Relaxed structures from a DFT study of an Al vacancy near the interface of pseudomorphic Al0.5Ga0.5N on GaN(0001)

They can include metastable forms and reference structures, such as a clean host or a free molecule. Learned potentials proposed many of the starting structures, and made any amorphous part.

A periodic cell (Al79Ga240N320, charge -3), relaxed in HSE06:
639
Lattice="12.7344 11.0283 0 -12.7344 11.0283 0 0 0 25.6158" pbc="T T T"
N -9.556 12.864 0.583
N -0.014 1.845 0.738
N -4.781 4.592 0.688
N -1.598 4.6 0.73
N 1.575 4.604 0.687
N 4.786 4.605 0.729
N -6.369 7.345 0.687
N -3.185 7.355 0.73
N -0.007 7.357 0.686
N 3.184 7.357 0.727
N 6.366 7.356 0.684
N -11.144 10.095 0.738
N -7.961 10.092 0.688
N -4.774 10.109 0.727
N -1.596 10.11 0.686
N 1.592 10.112 0.73
N 4.772 10.11 0.685
N 7.959 10.112 0.731
N 11.137 10.106 0.684
N -6.355 12.873 0.729
N -3.183 12.865 0.686
N 0.003 12.867 0.732
N 3.18 12.864 0.687
N 6.365 12.867 0.733
N 9.542 12.865 0.687
N -4.774 15.625 0.683
N -1.59 15.622 0.732
N 1.589 15.618 0.687
N 4.775 15.621 0.732
N -3.182 18.382 0.73
N -0.005 18.373 0.687
N 3.184 18.373 0.731
Ga 3.177 3.647 1.267
Ga -3.19 3.673 1.332
Ga 0.002 3.681 1.341
Ga -4.782 6.429 1.333
Ga -1.589 6.437 1.344
Ga 1.586 6.43 1.328
Ga 4.778 6.434 1.341
Ga -9.547 9.19 1.342
Ga -6.374 9.188 1.329
Ga -3.183 9.194 1.344
Ga -0.008 9.189 1.333
Ga 3.187 9.191 1.345
Ga 6.361 9.187 1.332
Ga 9.556 9.193 1.345
Ga -1.599 11.945 1.333
Ga 1.595 11.949 1.349
Ga 4.768 11.943 1.335
Ga 11.136 11.944 1.332
Ga -11.117 11.963 1.286
Ga -7.988 11.957 1.267
Ga -4.776 11.951 1.341
Ga 7.962 11.95 1.348
Ga -6.364 14.707 1.337
Ga -3.191 14.701 1.331
Ga 0.003 14.706 1.348
Ga 3.177 14.701 1.335
Ga 6.37 14.706 1.349
Ga -4.782 17.459 1.329
Ga -1.589 17.463 1.346
Ga 1.585 17.458 1.332
Ga 4.779 17.463 1.346
Ga -0.007 20.215 1.331
N -3.188 3.675 3.298
N -0.003 3.679 3.303
N 3.18 3.672 3.264
N -4.778 6.431 3.298
N -1.592 6.436 3.305
N 1.588 6.436 3.295
N 4.776 6.438 3.303
N -9.55 9.187 3.304
N -6.368 9.187 3.296
N -3.182 9.191 3.305
N -0.003 9.191 3.298
N 3.184 9.194 3.305
N 6.363 9.19 3.297
N 9.55 9.191 3.305
N -11.14 11.949 3.275
N -7.965 11.947 3.264
N -4.773 11.947 3.303
N -1.594 11.946 3.298
N 1.593 11.949 3.308
N 4.772 11.946 3.3
N 7.958 11.948 3.307
N 11.136 11.944 3.298
N -6.364 14.707 3.3
N -3.186 14.703 3.297
N 0.001 14.705 3.307
N 3.18 14.702 3.3
N 6.367 14.704 3.308
N -4.779 17.461 3.296
N -1.592 17.461 3.306
N 1.588 17.458 3.298
N 4.776 17.46 3.306
N -0.007 20.215 3.297
Ga 0.005 1.835 3.91
Ga -4.775 4.596 3.934
Ga -1.593 4.594 3.927
Ga 1.598 4.591 3.913
Ga 4.766 4.59 3.908
Ga -6.368 7.354 3.931
Ga -3.186 7.352 3.929
Ga 0 7.352 3.931
Ga 3.181 7.351 3.926
Ga 6.366 7.351 3.93
Ga -11.144 10.116 3.91
Ga -7.96 10.118 3.913
Ga -4.778 10.109 3.926
Ga -1.593 10.11 3.933
Ga 1.589 10.108 3.93
Ga 4.775 10.109 3.934
Ga 7.957 10.108 3.93
Ga 11.142 10.109 3.931
Ga -9.551 12.867 3.903
Ga -6.378 12.863 3.908
Ga -3.186 12.867 3.931
Ga -0.003 12.865 3.932
Ga 3.183 12.866 3.936
Ga 6.365 12.865 3.932
Ga 9.551 12.867 3.933
Ga -4.778 15.623 3.929
Ga -1.595 15.622 3.93
Ga 1.591 15.624 3.935
Ga 4.773 15.623 3.931
Ga -3.187 18.379 3.928
Ga 0 18.381 3.932
Ga 3.181 18.381 3.928
N -0.001 1.837 5.878
N -4.777 4.595 5.893
N -1.595 4.596 5.889
N 1.592 4.596 5.879
N 4.772 4.595 5.876
N -6.368 7.352 5.891
N -3.186 7.352 5.89
N -0.002 7.353 5.891
N 3.182 7.353 5.888
N 6.367 7.353 5.891
N -11.145 10.11 5.878
N -7.96 10.111 5.879
N -4.776 10.109 5.888
N -1.593 10.11 5.893
N 1.59 10.109 5.892
N 4.774 10.11 5.894
N 7.957 10.109 5.891
N 11.14 10.109 5.891
N -9.552 12.867 5.873
N -6.37 12.865 5.877
N -3.184 12.867 5.891
N -0.001 12.866 5.893
N 3.183 12.866 5.895
N 6.365 12.866 5.893
N 9.549 12.867 5.892
N -4.776 15.624 5.889
N -1.593 15.623 5.891
N 1.591 15.622 5.894
N 4.773 15.622 5.892
N -3.185 18.38 5.89
N -0.001 18.379 5.892
N 3.182 18.379 5.889
Ga -3.184 3.676 6.524
Ga 0.001 3.675 6.513
Ga 3.183 3.674 6.51
Ga -4.777 6.434 6.525
Ga -1.593 6.433 6.523
Ga 1.591 6.43 6.518
Ga 4.773 6.43 6.517
Ga -9.552 9.193 6.513
Ga -6.371 9.193 6.518
Ga -3.186 9.19 6.524
Ga -0.001 9.19 6.525
Ga 3.182 9.189 6.525
Ga 6.366 9.189 6.525
Ga 9.55 9.19 6.524
Ga -11.142 11.948 6.51
Ga -7.962 11.949 6.51
Ga -4.781 11.948 6.517
Ga -1.594 11.947 6.525
Ga 1.59 11.946 6.527
Ga 4.775 11.947 6.527
Ga 7.958 11.947 6.525
Ga 11.145 11.949 6.518
Ga -6.372 14.703 6.512
Ga -3.186 14.704 6.523
Ga -0.002 14.704 6.526
Ga 3.183 14.705 6.527
Ga 6.366 14.704 6.527
Ga -4.777 17.461 6.523
Ga -1.594 17.462 6.524
Ga 1.591 17.462 6.524
Ga 4.774 17.462 6.524
Ga 0.002 20.221 6.518
N -3.185 3.676 8.48
N -0.001 3.676 8.474
N 3.183 3.676 8.468
N -4.776 6.433 8.481
N -1.594 6.434 8.482
N 1.591 6.434 8.475
N 4.774 6.433 8.477
N -9.552 9.19 8.474
N -6.368 9.19 8.475
N -3.185 9.19 8.482
N -0.001 9.191 8.482
N 3.182 9.191 8.484
N 6.366 9.191 8.482
N 9.549 9.19 8.483
N -11.144 11.948 8.47
N -7.96 11.948 8.468
N -4.777 11.948 8.477
N -1.593 11.947 8.482
N 1.59 11.947 8.486
N 4.774 11.947 8.484
N 7.957 11.947 8.485
N 11.142 11.948 8.475
N -6.369 14.704 8.473
N -3.184 14.705 8.479
N -0.001 14.704 8.485
N 3.183 14.704 8.484
N 6.366 14.704 8.486
N -4.776 17.462 8.479
N -1.593 17.461 8.483
N 1.591 17.461 8.48
N 4.774 17.461 8.482
N -0.001 20.219 8.475
Ga 0 1.837 9.113
Ga -4.774 4.596 9.118
Ga -1.592 4.594 9.116
Ga 1.593 4.594 9.11
Ga 4.772 4.593 9.113
Ga 3.181 7.349 9.117
Ga -6.368 7.355 9.116
Ga -3.186 7.352 9.121
Ga 0.001 7.351 9.116
Ga 6.366 7.351 9.116
Ga -11.144 10.111 9.113
Ga -7.96 10.113 9.11
Ga -4.779 10.11 9.117
Ga -1.593 10.109 9.118
Ga 1.589 10.107 9.122
Ga 4.775 10.108 9.119
Ga 7.957 10.108 9.121
Ga 11.144 10.111 9.114
Ga -9.551 12.867 9.108
Ga -6.372 12.866 9.113
Ga -3.186 12.867 9.116
Ga -0.003 12.865 9.122
Ga 3.183 12.867 9.12
Ga 6.366 12.865 9.122
Ga 9.553 12.867 9.116
Ga -4.778 15.623 9.113
Ga -1.595 15.623 9.121
Ga 1.591 15.625 9.119
Ga 4.773 15.624 9.122
Ga -3.186 18.38 9.12
Ga 0 18.383 9.116
Ga 3.181 18.382 9.116
N -0.003 1.837 11.067
N -4.774 4.597 11.072
N -1.596 4.595 11.071
N 1.594 4.597 11.061
N 4.771 4.594 11.067
N -6.366 7.354 11.069
N -3.188 7.351 11.077
N 0.001 7.353 11.069
N 3.18 7.351 11.072
N 6.369 7.354 11.069
N -11.146 10.109 11.067
N -7.957 10.112 11.061
N -4.779 10.108 11.072
N -1.591 10.11 11.072
N 1.588 10.107 11.079
N 4.776 10.11 11.073
N 7.956 10.108 11.078
N 11.144 10.111 11.066
N -9.549 12.868 11.057
N -6.371 12.865 11.067
N -3.183 12.868 11.069
N -0.004 12.865 11.079
N 3.185 12.867 11.075
N 6.364 12.864 11.079
N 9.552 12.868 11.069
N -4.774 15.626 11.065
N -1.595 15.622 11.077
N 1.593 15.625 11.073
N 4.772 15.622 11.079
N -3.186 18.38 11.077
N 0.001 18.382 11.069
N 3.18 18.378 11.071
Ga -3.184 3.675 11.721
Ga 0.003 3.677 11.703
Ga 3.181 3.672 11.72
Ga -4.78 6.433 11.722
Ga -1.591 6.433 11.71
Ga 1.589 6.429 11.719
Ga 4.775 6.431 11.709
Ga -9.549 9.194 11.703
Ga -6.373 9.192 11.719
Ga -3.186 9.193 11.711
Ga -0.005 9.187 11.722
Ga 3.184 9.187 11.712
Ga 6.365 9.187 11.722
Ga 9.555 9.193 11.711
Ga -7.965 11.949 11.72
Ga -4.779 11.949 11.708
Ga -1.598 11.946 11.721
Ga 1.592 11.947 11.711
Ga 4.773 11.944 11.722
Ga 7.963 11.948 11.711
Ga 11.143 11.946 11.719
Ga -11.138 11.951 11.708
Ga -6.368 14.705 11.706
Ga -3.189 14.703 11.719
Ga 0 14.706 11.711
Ga 3.18 14.704 11.722
Ga 6.369 14.706 11.711
Ga -4.779 17.459 11.72
Ga -1.59 17.464 11.71
Ga 1.589 17.463 11.721
Ga 4.776 17.465 11.709
Ga -0.001 20.22 11.719
N 0.029 3.698 13.643
N -9.519 9.206 13.643
N -11.11 11.967 13.648
N -6.334 14.725 13.645
N -3.214 3.659 13.682
N 3.153 3.659 13.672
N -4.807 6.416 13.683
N 1.561 6.418 13.677
N -1.563 6.452 13.658
N 4.806 6.453 13.653
N -6.397 9.173 13.676
N -3.156 9.209 13.66
N -0.032 9.173 13.684
N 3.214 9.207 13.661
N 6.338 9.174 13.684
N 9.584 9.21 13.661
N -7.991 11.931 13.672
N -1.623 11.93 13.683
N 4.745 11.929 13.686
N 11.112 11.929 13.675
N -4.745 11.965 13.652
N 1.622 11.964 13.662
N 7.99 11.966 13.66
N -3.214 14.688 13.68
N 0.031 14.722 13.66
N 3.153 14.686 13.685
N 6.397 14.722 13.661
N -4.804 17.446 13.681
N 1.561 17.444 13.682
N -1.56 17.48 13.659
N 4.806 17.479 13.658
N -0.031 20.201 13.675
Ga 0.008 1.844 14.286
Al -4.775 4.595 14.273
Ga -1.583 4.595 14.288
Al 1.592 4.59 14.275
Ga 4.776 4.592 14.293
Al 0 7.348 14.275
Ga 3.186 7.346 14.292
Al 6.364 7.348 14.272
Al -6.37 7.356 14.274
Ga -3.182 7.355 14.288
Ga -11.135 10.115 14.286
Al -7.964 10.113 14.275
Ga -4.78 10.115 14.291
Al -1.597 10.108 14.273
Ga 1.594 10.107 14.287
Al 4.774 10.105 14.273
Ga 7.965 10.111 14.288
Al 11.148 10.113 14.277
Al -9.551 12.868 14.296
Ga -6.371 12.871 14.293
Al -3.191 12.866 14.271
Ga 0 12.868 14.286
Al 3.182 12.865 14.272
Ga 6.372 12.867 14.286
Al 9.556 12.865 14.275
Al -4.781 15.622 14.271
Ga -1.592 15.626 14.286
Al 1.59 15.626 14.272
Ga 4.778 15.628 14.286
Ga -3.18 18.384 14.288
Al 0 18.386 14.275
Ga 3.186 18.39 14.287
N 1.544 4.581 16.145
N -7.997 10.077 16.145
N 0.019 1.871 16.214
N -4.81 4.575 16.163
N -1.571 4.618 16.238
N 4.821 4.617 16.22
N -6.401 7.329 16.162
N -0.037 7.338 16.163
N 6.339 7.338 16.161
N -3.159 7.372 16.24
N 3.211 7.366 16.241
N -11.106 10.111 16.214
N -4.752 10.128 16.24
N -1.628 10.093 16.164
N 1.62 10.125 16.241
N 4.743 10.089 16.165
N 7.991 10.128 16.24
N 11.117 10.095 16.166
N -9.584 12.849 16.168
N -3.213 12.85 16.16
N 3.151 12.846 16.164
N 9.518 12.849 16.163
N -6.328 12.897 16.22
N 0.03 12.882 16.239
N 6.395 12.882 16.239
N -4.799 15.612 16.16
N -1.56 15.64 16.238
N 1.56 15.602 16.164
N 4.804 15.636 16.239
N -3.15 18.401 16.24
N -0.031 18.361 16.163
N 3.212 18.389 16.237
Ga -3.189 3.669 16.814
Al 0.013 3.68 16.812
Ga -4.789 6.429 16.814
Al -1.588 6.438 16.811
Ga 1.582 6.408 16.829
Al 4.782 6.423 16.821
Al -9.543 9.202 16.811
Ga -6.396 9.197 16.828
Al -3.188 9.199 16.812
Ga -0.014 9.181 16.814
Al 3.189 9.185 16.812
Ga 6.362 9.182 16.815
Al 9.568 9.2 16.811
Ga -1.608 11.945 16.814
Al 1.597 11.948 16.808
Ga 4.767 11.938 16.812
Al -4.785 11.959 16.821
Al 7.971 11.953 16.809
Ga 11.155 11.951 16.835
Al -6.367 14.707 16.809
Ga -3.197 14.699 16.813
Al 0.005 14.708 16.808
Ga 3.174 14.699 16.812
Al 6.374 14.707 16.808
Ga -4.784 17.457 16.815
Al -1.582 17.467 16.809
Ga 1.582 17.461 16.814
Al 4.781 17.467 16.81
Ga 0.009 20.227 16.834
Ga 3.173 3.656 16.891
Al -11.135 11.953 16.858
Ga -7.984 11.95 16.891
N -11.33 11.84 18.637
N 0.021 3.71 18.7
N 3.147 3.935 18.72
N -1.57 6.461 18.703
N 4.842 6.508 18.701
N -9.513 9.192 18.7
N -3.149 9.21 18.703
N 3.217 9.218 18.702
N 9.584 9.21 18.703
N -7.756 11.789 18.72
N -4.683 11.97 18.701
N 1.63 11.967 18.7
N 7.978 11.974 18.701
N -6.316 14.736 18.696
N 0.038 14.721 18.701
N 6.398 14.72 18.702
N -1.56 17.466 18.701
N 4.808 17.466 18.703
N -3.222 3.659 18.771
N -4.803 6.397 18.77
N 1.522 6.474 18.775
N -6.371 9.111 18.775
N -0.043 9.193 18.771
N 6.346 9.191 18.772
N -1.607 11.937 18.771
N 4.74 11.93 18.77
N 11.06 11.932 18.778
N -3.207 14.69 18.771
N 3.151 14.68 18.77
N 1.561 17.431 18.771
N -4.797 17.451 18.772
N -0.053 20.152 18.778
Ga 0.041 1.833 19.337
Al -4.778 4.585 19.34
Ga -1.576 4.597 19.339
Al 1.598 4.61 19.331
Ga 4.765 4.596 19.325
Al -6.367 7.326 19.343
Ga 3.193 7.339 19.327
Ga -3.183 7.36 19.338
Al -0.023 7.369 19.342
Al 6.372 7.364 19.34
Ga -11.128 10.148 19.337
Al -7.946 10.109 19.331
Ga -4.786 10.125 19.328
Al -1.607 10.115 19.338
Ga 1.599 10.11 19.337
Al 4.77 10.104 19.337
Ga 7.977 10.123 19.338
Al 11.152 10.114 19.332
Ga -6.375 12.86 19.325
Al -3.178 12.866 19.34
Ga 0.015 12.871 19.339
Al 3.177 12.86 19.338
Ga 6.37 12.87 19.34
Al 9.537 12.864 19.341
Al -4.787 15.619 19.337
Ga -1.585 15.624 19.34
Al 1.587 15.619 19.339
Ga 4.781 15.626 19.34
Ga -3.168 18.388 19.338
Al -0.009 18.367 19.34
Ga 3.191 18.395 19.339
N -4.814 4.57 21.235
N 1.537 4.598 21.235
N -6.4 7.314 21.238
N -0.048 7.347 21.238
N 6.343 7.346 21.236
N -7.986 10.063 21.235
N -1.63 10.095 21.234
N 4.741 10.092 21.233
N 11.108 10.089 21.234
N 3.148 12.844 21.233
N -3.205 12.85 21.236
N 9.503 12.85 21.238
N -4.802 15.61 21.234
N 1.558 15.597 21.234
N -0.036 18.346 21.237
N 0.013 1.863 21.312
N -1.569 4.618 21.306
N 4.826 4.634 21.3
N -3.159 7.371 21.304
N 3.214 7.375 21.299
N -11.116 10.109 21.312
N -4.745 10.126 21.3
N 1.621 10.129 21.302
N 7.992 10.133 21.304
N -6.311 12.893 21.3
N 0.036 12.884 21.304
N 6.392 12.883 21.304
N -1.558 15.638 21.304
N 4.803 15.634 21.305
N -3.148 18.4 21.304
N 3.214 18.388 21.306
Ga 3.177 3.685 21.826
Ga -7.956 11.939 21.826
N -9.58 12.851 21.783
Ga -3.191 3.67 21.867
Al 0.012 3.677 21.866
Ga -4.786 6.423 21.868
Al -1.59 6.438 21.868
Ga 1.577 6.429 21.86
Al 4.785 6.437 21.859
Al -9.545 9.201 21.866
Ga -6.381 9.182 21.861
Al -3.186 9.197 21.864
Ga -0.015 9.189 21.867
Al 3.188 9.189 21.863
Ga 6.362 9.189 21.866
Al 9.562 9.197 21.865
Al -11.148 11.945 21.878
Ga -1.601 11.945 21.868
Al 1.597 11.949 21.869
Ga 4.764 11.94 21.867
Ga 11.136 11.947 21.86
Al -4.771 11.955 21.86
Al 7.963 11.953 21.87
Al -6.369 14.705 21.859
Ga -3.196 14.699 21.866
Al 0.006 14.707 21.869
Ga 3.173 14.697 21.867
Al 6.372 14.706 21.87
Ga -4.784 17.457 21.864
Al -1.586 17.462 21.869
Ga 1.583 17.456 21.866
Al 4.778 17.463 21.869
Ga -0.003 20.211 21.86
N -3.222 3.656 23.832
N 0.029 3.7 23.772
N 3.147 3.747 23.845
N -4.807 6.406 23.832
N 1.547 6.437 23.829
N -1.561 6.457 23.768
N 4.817 6.475 23.763
N -9.517 9.203 23.772
N -6.389 9.15 23.829
N -3.146 9.21 23.765
N -0.037 9.18 23.831
N 3.218 9.217 23.764
N 6.334 9.179 23.83
N 9.58 9.208 23.766
N -11.202 11.913 23.802
N -7.918 11.882 23.845
N -1.619 11.93 23.831
N 4.738 11.929 23.83
N 11.082 11.923 23.829
N -4.72 11.965 23.764
N 1.628 11.969 23.767
N 7.984 11.969 23.769
N -6.328 14.728 23.765
N -3.216 14.685 23.831
N 0.036 14.723 23.768
N 3.148 14.682 23.831
N 6.4 14.723 23.769
N -4.808 17.445 23.829
N 1.556 17.435 23.831
N -1.562 17.473 23.768
N 4.81 17.474 23.769
N -0.051 20.177 23.829
Al -9.557 12.864 24.097
Ga -0.016 1.837 24.395
Al -4.778 4.59 24.4
Ga -1.585 4.598 24.386
Al 1.588 4.608 24.395
Ga 4.777 4.609 24.38
Al -6.368 7.344 24.398
Ga -3.18 7.356 24.388
Al -0.008 7.357 24.397
Ga 3.188 7.354 24.38
Al 6.364 7.355 24.395
Ga -11.153 10.097 24.395
Al -7.951 10.101 24.396
Ga -4.774 10.113 24.381
Al -1.599 10.11 24.398
Ga 1.597 10.112 24.388
Al 4.77 10.107 24.398
Ga 7.965 10.114 24.389
Al 11.137 10.106 24.392
Ga -6.357 12.863 24.38
Al -3.186 12.864 24.397
Ga 0.006 12.869 24.391
Al 3.179 12.864 24.401
Ga 6.368 12.869 24.392
Al 9.541 12.863 24.398
Al -4.784 15.62 24.394
Ga -1.59 15.623 24.39
Al 1.587 15.621 24.4
Ga 4.779 15.626 24.391
Ga -3.18 18.383 24.387
Al -0.009 18.372 24.397
Ga 3.188 18.386 24.387
